Computed values

Sr2Au3 (space group Immm) by r2SCAN meta-GGA -> average net Bader charge per Sr atom 1.40 e, average net Bader charge per Au atom -0.93 e
InIrF6 (space group C2/m) by r²SCAN+rVV10 -> average net Bader charge per In atom 2.22 e, average net Bader charge per Ir atom 1.78 e, average net Bader charge per F atom -0.67 e